Simulation summary

BaIr (R-3m), (11-20) surface, 4.4 Å film by r2SCAN → surface energy per unit area 0.7 J/m^2